DFT-r2SCAN gives CrTiAs [Pnma] a net moment of 0.00 μB per atom. DFT-PBE gives cubic strontium hafnium oxide [Pm-3m] an energy of formation of -3.29 eV per atom. When SrHfO3 (Pnma) is measured, the formation enthalpy is -426.26 kcal/mol (298 K). DFT-r2SCAN gives Ca$_{2}$SrLi$_{2}$O$_{4}$ [R-3m] a volume of 12.7 Å³ per atom. DFT-r2SCAN gives TlPb2SbTe4 [Cmmm] an energy of formation of -0.38 eV per atom. DFT-r2SCAN predicts that Cd$_{2}$Pd$_{2}$U [I4/mmm] has a density of 11.53 g/cm³, an energy above competing phases of 69 meV/atom, a cohesive energy of 3.50 eV/atom and a states at Fermi level of 0.64 per eV per atom. DFT-r2SCAN predicts that VB$_{3}$C [Pmn2$_{1}$] (nonmagnetic calculation) has an energy of formation of -0.10 eV per atom. DFT-r2SCAN predicts that Cs7PdP [Cmcm] has a volume of 86.0 Å³ per atom. DFT-PBEsol predicts that BiSrF$_{6}$ [Cmme] has a density of 5.70 g/cm³ and a states at Fermi level of 0.39 per eV per atom. r2SCAN+U+rVV10 gives FeI2 [P-3m1] a net moment of 0.00 μB per atom. r2SCAN+U gives PdNiRbF$_{5}$ [Amm2] an energy of formation of -2.14 eV per atom. DFT-PBE gives Ce$_{2}$SbN$_{2}$ [I4/mmm] a volume of 21.2 Å³ per atom. r2SCAN linear response, mean field gives MnCs$_{2}$BrCl$_{4}$ [P4/mmm] a mean-field Néel temperature by linear response of 247 K. DFT-HSE06 gives Hf$_{4}$Lu$_{2}$Ba$_{4}$O$_{15}$ [P2$_{1}$] a computed band gap of 5.06 eV. r2SCAN+U predicts that Na2MnScO3F [R3m] has a magnetisation with spins free to turn of 0.00 T and a net moment per magnetic atom with spins free to turn of 0.00 μB. PBEsol against the same mixture relaxed again gives TaNi$_{2}$Lu$_{3}$O$_{9}$ [P2$_{1}$2$_{1}$2$_{1}$] (compare: mixture) an energy in PBEsol above the mixture of its competing phases of 32 meV per atom. DFT-r2SCAN predicts that Gd6Hg2N [P4/mmm] has a shear modulus of 27 GPa and a Young's modulus of 71 GPa. spin-polarised G₀W₀@r2SCAN predicts that MnAs$_{2}$O$_{6}$ [P-31m] has a margin from the conduction edge up to the lowest empty d level by G0W0 from r2SCAN of 2.05 eV. DFT-PBE gives Li2ZnSiO4 [Pc] an energy of formation of -2.29 eV per atom. r2SCAN+rVV10 predicts that YTl$_{3}$I$_{6}$ [R3] has a net moment of 0.00 μB per atom. DFT-r2SCAN gives MoLi$_{2}$NF$_{5}$ [P-1] a largest atomic moment of 0.75 μB, a magnetisation of 0.00 T and a lead of parallel spins over the best other order of -62.5 meV per magnetic atom. DFT-r2SCAN gives Co$_{3}$Fe$_{3}$MgP$_{4}$ [P-6m2] (remark: the magnetic order is undecided) a net moment of 0.22 μB per atom. DFT-PBE predicts that MnS$_{3}$ [Im-3] has a volume of 15.4 Å³ per atom. DFT-r2SCAN gives Ra2YInO5 [P21/m] a density of 7.27 g/cm³, an energy above competing phases of 14 meV/atom and a cohesive energy of 5.39 eV/atom. DFT-HSE06 predicts that GaRa$_{4}$Te$_{5}$ [C2/m] has a computed least direct gap of 2.33 eV. HSEsol predicts that AlNaTe$_{2}$ [I-42d] has a computed least direct gap of 3.12 eV, a density of 3.84 g/cm³ and an energy above competing phases of 10 meV/atom. DFT-r2SCAN predicts that SnPdNiLu$_{6}$ [Immm] has a density of 10.26 g/cm³, an energy above competing phases of 30 meV/atom, a cohesive energy of 4.75 eV/atom and a states at Fermi level of 0.69 per eV per atom. DFT-r2SCAN gives Cu$_{5}$LaSi$_{3}$ [Cmcm] a net moment of 0.00 μB per atom. DFT-r2SCAN gives Sc2Pt2Ga [Immm] a volume of 18.1 Å³ per atom. DFT-HSE06 gives Aurivillius-phase barium bismuth tantalate [I4/mmm] a net moment of 0.00 μB per atom. DFT-PBE gives Be2Ge [Fm-3m] a volume of 12.9 Å³ per atom. r2SCAN+rVV10 gives NaGa(CO3)(OH)2 [Imma] an energy of formation of -1.68 eV per atom. DFT-r2SCAN gives Ni$_{9}$Mn$_{8}$Li$_{10}$Ge$_{9}$ [I-4m2] a volume of 12.5 Å³ per atom.